At the r²SCAN ΔSCF level, a random atom in amorphous indium gallium zinc oxide with an atomic ratio of In:Ga:Zn = 2:3:1 (in the absence of defects) (remark: not checked against measurements; a learned potential made the glass) shows a core-level O 1s binding-energy shift (relative to its element's mean in the defect-free film, mean over 64 sites) of -0.01 eV, a core-level O 1s binding-energy shift (relative to its element's mean in the defect-free film, lowest of 64 sites) of -0.83 eV, a core-level O 1s binding-energy shift (relative to its element's mean in the defect-free film, highest of 64 sites) of 0.89 eV, a scatter (1σ) of the core-level O 1s binding-energy shift (over 64 sites) of 0.44 eV, a core-level O 1s binding-energy shift (relative to its element's mean in the defect-free film, mean over the 7 sites where it's bonded to 2 Ga and 1 Zn) of -0.06 eV and a core-level O 1s binding-energy shift (relative to its element's mean in the defect-free film, mean over the 3 sites where it's bonded to 2 Ga and 2 Zn) of 0.34 eV. According to rev-vdW-DF2, the band of the O-H stretch of OH bonded to Al and In (one mode per cell) at the reacting site after the step O-H* + AlMe3 → O-AlMe2* + CH4 on amorphous InGaZnO4 with 6.9 OH per nm² (1.2 nm² cell) (remark: one small patch, and a learned potential made the glass; the product may have lower forms) has a mean length of the stretching bonds of 0.971 Å. At the r²SCAN+rVV10 level, a w-Al0.67Sc0.33N(0001) capacitor (Mo(110) electrodes, shorted, V = 0) (8 cation planes thick, ordered alloy with zigzag chains of the rarer cation, bcc Mo strained to fit the film, single domain, with Y in place of all the outermost cations at its top interface, polarized toward the top interface, at the interface that the polarization points away from) (remark: not checked against measurements; an interface reacted) shows an areal density of contacts from the film's Sc to the electrode's Mo of 15.7 per nm², a shortest length of contacts from the film's Sc to the electrode's Mo of 2.75 Å and a mean length of contacts from the film's Sc to the electrode's Mo of 3.29 Å. At the rev-vdW-DF2 level, an ordered monolayer of C6H6O (R-OH → RO* + ½ H2, R = phenyl) on bare Al(111) (4.15 molecules per nm², 2 per cell) (remark: not checked against measurements; a thicker slab binds a little more weakly) shows a reaction energy per molecule (from the uncoated surface and the gas, negative if favourable) of -1.38 eV and a reaction energy per area (from the uncoated surface and the gas, negative if favourable) of -5.7 eV/nm². At the harmonic transition-state theory on optB88-vdW//rev-vdW-DF2 level, the reaction IrF6* → IrF5* + F* on Ir(211) precovered with 3.7 Al per nm² (1.09 nm² cell) (remark: the same calculation in rev-vdW-DF2 missed its lab check on clean surfaces' barriers; the surface itself rearranges; it may split as it lands; may be too fast, as any rise to the separated fragments isn't counted) shows a log10 of the forward rate constant in s⁻¹ (200 °C) of 12.4, a log10 of the forward rate constant in s⁻¹ (300 °C) of 12.4 and a log10 of the forward rate constant in s⁻¹ (400 °C) of 12.5. According to DD-PBE0 on HSE06 geometries, Au on Ga's site in wurtzite GaN (space group P63mc) (charge -1, spin 1/2, about C3v symmetry, nucleus: Ga with 4 N at 1.95 to 1.96 Å, 5.15 Å from the atom with the most spin) (remark: the isotropic part lacks core polarization) has an isotropic ⁶⁹Ga hyperfine coupling a of 21.5 MHz and an axial ⁶⁹Ga hyperfine coupling b (A∥ = a + 2b) of 1.73 MHz. At the r²SCAN+rVV10 level, the etch step (*Ge)GeF3 + F(g) → *Ge• + GeF4(g) (F• breaking the last Ge-Ge back bond; once the site has reacted with 2 F2) on (111) surface of germanium with one F atop every top-layer Ge atom (1.25 nm² supercell) (remark: not checked against measurements; an adsorbed atom starts beneath the surface; its electronic state is in doubt) shows a reaction energy (from the separated reactants to the adsorbed products, before desorption) of -3.58 eV and a desorption energy of the gaseous product of 0.50 eV. At the r²SCAN on r²SCAN+rVV10 geometries level, a surface O atom (bonded to O and 2 In; 1.2 Å below the adsorbate-free surface's top heavy atom) beside reacted F2 (split into 2 × F (on In)) on uncovered (111) face of In2O3 in its bixbyite form (surface coverage 0.56 nm⁻²) (remark: other products may be lower; less sure, as electrons probably drifted into a level that the hole pulls down) shows a Bader charge of O (with the core hole, counting its charge) of -0.45 e. At the HSE06 on r²SCAN geometries level, an O atom (bonded to 4 In at 2.12 to 2.26 Å) in amorphous InZnO_x (In/Zn = 2/1) (non-defective cell, melt-quench realization 7) (remark: such values missed their lab check; a learned potential made the glass) shows a quadrupole coupling C_Q of ¹⁷O of -0.76 MHz. According to r²SCAN+rVV10, a surface O atom (bonded to Zn, and to In of the adsorbate; accepting an H bond from O; 0.6 Å above the adsorbate-free surface's top heavy atom) beside the adsorbed product of the step O-In(NMe2)2* + H2O → O-In(NMe2)(OH)* + HNMe2 (earlier: In(NMe2)3 monomer binds at O-H and loses NMe2 as HNMe2) on (0001)-oriented wurtzite-phase ZnO, surface-hydroxylated to 5.6 bridging OH groups/nm² (surface coverage 0.92 nm⁻²) (remark: the slab has an unscreened polarization field; the product may have lower forms) has a bond length O-Zn of 1.90 Å, a bond length O-In (to the adsorbate) of 1.98 Å and a hydrogen-bond length from H to its acceptor (accepted from O) of 1.86 Å. According to rev-vdW-DF2, Ni_Mo defect 4.6 Å beneath the Si-terminated hexagonal MoSi2(10-11) surface (remark: this method missed its lab check on pure metals) has a substitution energy (Ni taken from ferromagnetic solid Ni, Mo returned to solid Mo) of 1.62 eV. According to harmonic transition-state theory on optB88-vdW//rev-vdW-DF2, the reaction Ru(EtCp)(dmpd)* → Ru(CH3C(CH2)CHC(CH2)CH2)(EtCp)* + H* on Ru(10-15) precovered with 5.9 NH per nm² (1.69 nm² cell, dmpd: 2,4-dimethylpentadienyl) (remark: the same calculation in rev-vdW-DF2 missed its lab check on clean surfaces' barriers; the layer rearranges into a higher form than its reference, and a lower one may exist; the barrier may be far too high, as the path may not begin at the reactant's lowest pose; the search may have missed a lower arrangement of the layer; may be too fast, as any rise to the separated fragments isn't counted) has a log10 of the forward rate constant in s⁻¹ (200 °C) of -1.2, a log10 of the forward rate constant in s⁻¹ (300 °C) of 1.2 and a log10 of the forward rate constant in s⁻¹ (400 °C) of 3.0. At the HSE06 on r²SCAN geometries level, AlAs:Si (F-43m, [Si] = 1.4×10²¹ cm⁻³, 6.25% of the As sublattice) (periodic dopants in charge state q = 0, undoped lattice parameters from r2SCAN, w/o SOC) (remark: not checked against measurements) shows a shift of the valence band edge on doping (aligned at the host's cores) of 0.252 eV, a spectral weight kept by the valence band edge of 87 %, a share of the valence band edge on Si of 12 %, a shift of the conduction band edge on doping (aligned at the host's cores) of 0.054 eV, a spectral weight kept by the conduction band edge of 99 % and a share of the conduction band edge on Si of 2.0 %. At the hybrid DFT (HSE06) level, palladium at an interstitial site in cubic calcium difluoride (space group #225) (using elemental reference phases for the atomic chemical potentials) (remark: a lower state may be missing; a hybrid suits this metal reservoir poorly; not checked against measurements) shows a formation energy with Fermi level at valence band top (charge -2) of 20.31 eV. At the PW6B95-D3(BJ)//ωB97X-D3(BJ) level, the reactant complex of the gas-phase protolysis Al(CH3CH(CH3)O)(CH3)2 + N2H4 → Al(CH3CH(CH3)O)(NH2NH)(CH3) + CH4 (singlet state) (remark: not checked against measurements) shows an enthalpy at 298 K relative to the separated reactants of -105.7 kJ/mol. According to transition-state theory on HSE06-D3(BJ)//r²SCAN+rVV10, the etch step (*O)3Si(NH2) + H2O(g) → (*O)3Si(OH) + NH3(g) (H2O replacing NH2) on low-cristobalite SiO2(101) with 4.9 NH2 per square nanometre (cell area 1.63 nm²) (remark: r2SCAN+rVV10 missed its lab check on barriers; the surface is metastable, as it has a lower form) has a log10 of the rate of crossing the barrier in s⁻¹ (from the gas at 1 Torr, per free site, 25 °C) of -14.2, a log10 of the rate of crossing the barrier in s⁻¹ (from the gas at 1 Torr, per free site, 250 °C) of -7.4, a log10 of the rate of crossing the barrier in s⁻¹ (from the gas at 1 Torr, per free site, 600 °C) of -3.7, a log10 of the rate constant of crossing the barrier in s⁻¹ (from the adsorbed state, 25 °C) of -11.9, a log10 of the rate constant of crossing the barrier in s⁻¹ (from the adsorbed state, 250 °C) of -1.8 and a log10 of the rate constant of crossing the barrier in s⁻¹ (from the adsorbed state, 600 °C) of 3.5. At the r²SCAN+rVV10 level, the reaction Si-H* + Ga(NMe2)3 → Si-Ga(NMe2)2* + HNMe2 (ligand exchange on a hydrogen-ended surface) on Si(100)-(2×1) with a monolayer of hydrogen (one H on every dimerized Si) (cell area 1.18 nm²) (remark: its k-points omit Γ, so the gap may be too wide) shows a lowest unoccupied level of the slab (after the step, with any gaseous product gone, relative to vacuum) of -3.31 eV. At the RPBE//rev-vdW-DF2 level, the reaction Cu(iPr-amd)* → Cu(CH3CH(CH3)NC(CH2)NCH(CH3)CH3)* + H* on Al/Cu-terminated η2-CuAl(001) (axes b < c < a) (iPr-amd: N,N'-diisopropylacetamidinate) shows an activation barrier from the adsorbed reactant of 1.60 eV and an energy of the transition state relative to the gas-phase reactant of -1.06 eV. According to G0W0@ωB97X-D3(BJ)//ωB97X-D3(BJ), gaseous MoCl(OEt) (name: chloro(ethoxo)molybdenum) (remark: not checked against measurements) has a binding energy of occupied level 13 (counted from the highest, with levels of like energy grouped) of 12.6 eV, a binding energy of occupied level 14 (counted from the highest, with levels of like energy grouped) of 13.9 eV, a binding energy of occupied level 15 (counted from the highest, with levels of like energy grouped) of 15.0 eV, a binding energy of occupied level 16 (counted from the highest, with levels of like energy grouped) of 16.0 eV, a binding energy of occupied level 17 (counted from the highest, with levels of like energy grouped) of 16.5 eV and a binding energy of occupied level 18 (counted from the highest, with levels of like energy grouped) of 20.7 eV. According to harmonic transition-state theory on rev-vdW-DF2, cyclo[CH(SiI2)CHCHCHCH]* → cyclo[CH(SiI)CHCHCHCH]* + I* on Si/Ti-terminated Ti5Si3(0001) (remark: this method missed its lab check on barriers; the program warned about an electronic state; the surface itself rearranges) has a log10 of the backward rate constant in s⁻¹ (300 °C, per site at unit coverages) of -7.0. At the CCSD(T)//ωB97X-D3(BJ) level, the gas-phase abstraction TaF5 + GeH3 → TaF4 + GeH3F (remark: the same calculation in ωB97M-V missed its lab check on activation energies; the saddle lies below the separated products; strong spin-orbit coupling is left out; its basis overbinds saddles with such heavy atoms, so the barrier is probably too low) shows an activation enthalpy at 298 K (from separated reactants, doublet path) of 47.1 kJ/mol. At the r²SCAN+rVV10 level, Pca2₁ Hf0.5Zr0.5O2 with Al on 9.38% and V on 9.38% of the cation sites (cell and ions relaxed to zero stress, single Hf13Zr13Al3V3O64 SQS cell, single-domain state, 1 along the long axis, 3 along P measured from the fluorite phase) (remark: not checked against measurements) shows a piezoelectric constant d31 of -25.1 pm/V, a piezoelectric constant d32 of -4.9 pm/V, a piezoelectric constant d15 of -52.4 pm/V and a piezoelectric constant d24 of 12.5 pm/V. At the LAK on r²SCAN geometries level, an O atom (bonded to 1 In and 2 Zn; to 2 In and 2 Zn without the defect; 3.13 Å from the defect) at interstitial H (charge -1; as a hydroxyl; nearest metals Zn at 2.5 Å, In at 2.7 Å, In at 2.9 Å, In at 2.9 Å and In at 3.1 Å) in amorphous InZnO_x (In/Zn = 5/1) (remark: such values missed their lab check; a learned potential made the glass; it may ionize in a larger cell; metals trap two of the electrons, and in HSE06 such forms are almost never as stable as charge +1; includes a lasting rearrangement of the glass) shows a quadrupole coupling C_Q of ¹⁷O of 3.45 MHz. According to rev-vdW-DF2, Rh substituting for one W atom at a depth of 1.2 Å in Si-terminated tetragonal WSi2(112) has a height of Rh above the clean surface's top atoms of -1.40 Å, a displacement of Rh from the lattice site of 0.19 Å, a distance from Rh to the nearest Si of 2.45 Å, a Bader charge of Rh of -0.88 e and a largest displacement of a host atom of 0.21 Å. According to r²SCAN with half a core hole, an O atom (neighbours Ga at 1.84 Å (which has 4 O), Ga at 1.86 Å (4 O), In at 2.15 Å (5 O)) in amorphous InGaO_x (In/Ga = 1/5) (non-defective cell, melt-quench realization 6, spectrum broadened by 1 eV, photon energies calibrated using the experimental ZnO peak) (remark: not checked against measurements; a learned potential made the glass) has a peak cross-section of the O K-edge absorption (1st of 2 peaks) of 1.17 Mb and a peak cross-section of the O K-edge absorption (2nd of 2 peaks) of 1.10 Mb. According to RPBE ΔSCF on r²SCAN+rVV10 geometries, a surface N atom (bonded to H and 3 Ti, and to Zr of the adsorbate; donating an H bond to Cl; 0.1 Å above the adsorbate-free surface's top heavy atom; one of 3 alike) beside intact adsorbed ZrCl4 on TiN(111), with a full layer of NH in the places of the next N (coverage 1.08 per nm²) (remark: its lab check passed, but had no case like this; an idealized termination) has a core-level N 1s binding energy (from the Fermi level, calibrated to one measured line) of 396.80 eV and a core-level N 1s binding-energy shift (relative to the substrate's own line) of -0.42 eV. At the r²SCAN+rVV10 level, In_5 on W(110)-(2×1)-O (0.5 ML, threefold hollow sites) (lowest in energy among the heaped or upright isomers) shows a shortest In-In distance within the cluster of 3.12 Å, a shortest distance to a surface O atom of 2.43 Å, a net Bader charge on the cluster of 1.51 e, a net Hirshfeld spin moment on the cluster of 0.0 μB and an adhesion energy against the free cluster frozen in this shape (positive if bound) of 7.57 eV. At the HISS level, Sb on N's site in wurtzite AlN (space group P63mc) (net spin 1 μB at charge +1 and 0 μB at charge 0) (remark: such values missed their lab check) shows a vertical emission energy if radiative (electron capture at charge +1) of 3.40 eV, a vertical photoionization energy (electron release from charge 0) of 5.04 eV, a vertical emission energy if radiative (hole capture at charge 0) of 1.58 eV and a vertical photoionization energy (hole release from charge +1) of 3.22 eV. According to hybrid DFT (HSE06), a C atom (bonded to 1 C at 1.69 Å and 3 Si at 1.91 to 1.96 Å; bonded to the added C; 6.4 Å into the 4H-SiC from the interface at the Si face (0001) of 4H-SiC) at C on Si's site (charge 0; 5.8 Å into the 4H-SiC from the interface at the Si face (0001) of 4H-SiC) in a stack of SiO2 on the polar faces of 4H-SiC (remark: one small model of the interface) has an intrinsic-atomic-orbital (IAO) charge of C (ground state) of -0.78 e. At the DFT (r2SCAN) level, a Ga atom (bonded to 5 O; 2.55 Å from the defect) at interstitial H (charge -1; as a hydroxyl; nearest metals Ga at 2.4 Å, Ga at 2.5 Å, Ga at 2.5 Å, Ga at 2.7 Å and Ga at 2.9 Å) in amorphous Ga-Zn oxide (Ga:Zn = 5:1) (remark: not checked against measurements; a learned potential made the glass; metals trap two of the electrons; includes a lasting rearrangement of the glass; without the cell's charged background, about 0.2 eV higher per unit of positive charge; with the core hole its sign may differ) shows an initial-state Ga 1s binding-energy shift (relative to its element's mean in the defect-free film) of -0.14 eV and an initial-state Ga 1s binding-energy shift (relative to the same atom without the defect) of -0.01 eV. According to r²SCAN+rVV10, a top Ti atom (originally bonded to 4 O and 2 F) carrying 1 Me2amd (the surface has 1 F fewer; Me2amd = N,N'-dimethylacetamidinate) on fluorinated anatase TiO2(101) carrying 10.3 F/nm² (1.16 nm² supercell) has a Bader charge of the Ti atom of 2.30 e, a total Bader charge of the ligands of -0.21 e, an outward displacement of the Ti atom of 0.55 Å, a length of the Ti atom's shortest bond to the surface of 1.91 Å and a number of the Ti atom's remaining bonds to the surface of 4. At the r²SCAN-D4/SMD//B3LYP-D4 level, the Ge(SiH3)(OH)F-SiH3 + HO2⁻ reaction in aqueous solution (Ge–Si bond oxidation, SiGe cluster model) (1 M etchant, 3 extra explicit solvent waters, competing path to the lowest found, oxidation in multiple steps) (remark: this method missed its lab check; rough, as a constrained structure stands in for a saddle; ωB97M-V's barriers for Ge and SiGe are far above those from measured etch rates) shows a Gibbs energy barrier at 25 °C (largest rise from the reactants or any minimum reached first) of 35.7 kJ/mol.